DFT results

Crystal	Case	Functional	Remark	Mean adsorption energy per H atom (H taken from gaseous ½ H2, negative if exothermic) [eV]
layer of atomic H on the Ru(0001) surface	15.7 H/nm²	r2SCAN+rVV10 on rescaled rev-vdW-DF2 geometries	the same calculation in rev-vdW-DF2 missed its lab check on pure metals	-0.64
layer of atomic H on the Si-terminated CoSi2(111) surface	10.1 H/nm²	rev-vdW-DF2	this method missed its lab check on pure metals; the thin clean slab is slightly more stable with its upper planes slid	-0.26
a layer of atomic H on the Mo(110) surface	14.3 H atoms/nm²	rev-vdW-DF2	this method missed its lab check on pure metals	-0.70
layer of atomic H on the Ni/Si-terminated NiSi(111) surface	axes b < a < c, 10.4 H atoms/nm²	RPBE on rescaled rev-vdW-DF2 geometries	the same calculation in rev-vdW-DF2 missed its lab check on pure metals; metastable, as a structure with two adatoms bonded lies lower	-0.10
layer of atomic H on the Al/Sc-terminated Al3Sc(111) surface	10.3 H/nm²	rev-vdW-DF2	this method missed its lab check on pure metals	-0.27
layer of atomic H on the Ir(111) surface	15.5 H/nm²	BEEF-vdW on rescaled rev-vdW-DF2 geometries	the same calculation in rev-vdW-DF2 missed its lab check on pure metals	-0.19
layer of atomic H on the Si-terminated IrSi(011) surface	axes b < a < c, 10.2 H atoms/nm²	rev-vdW-DF2	this method missed its lab check on pure metals	-0.51